- ScYS3 [#62]: r2SCAN, averaged at 300 K, over all directions mean hole mass 0.64 mₑ
- Pb2CrO5 [C2/m]: r2SCAN, averaged at 300 K, over all directions mean hole mass 2.00 mₑ
- lutetium oxyselenide [#164]: r2SCAN, averaged at 300 K, over all directions mean hole mass 0.72 mₑ
- Sn3GeO8 [P3221]: r2SCAN, averaged at 300 K, over all directions mean hole mass 16.08 mₑ
- Sc2Se3O10 [#14]: r2SCAN+rVV10, averaged at 300 K mean hole mass 5.26 mₑ
- ZnMgS2 [#122]: r2SCAN+rVV10, without spin-orbit coupling, averaged at 300 K, over all directions mean hole mass 1.12 mₑ
- zinc-blende gallium phosphide: r2SCAN, averaged at 300 K, over all directions mean hole mass 0.40 mₑ [experiment: hole mass 0.67 m_e (sphalerite)]
- BeCa2N2 [#14]: r2SCAN, averaged at 300 K, over all directions mean hole mass 1.26 mₑ
- Ag2CdSnSeS3 [Cm]: r2SCAN+rVV10, without spin-orbit coupling, averaged at 300 K, over all directions mean hole mass 0.72 mₑ
- InSbTe3 [R3m]: r2SCAN+rVV10, averaged at 300 K mean hole mass 0.58 mₑ
- vanadium pentoxide [#62]: r2SCAN+rVV10, averaged at 300 K mean hole mass 4.64 mₑ
- cubic perovskite rubidium calcium fluoride: r2SCAN, averaged at 300 K, over all directions mean hole mass 5.24 mₑ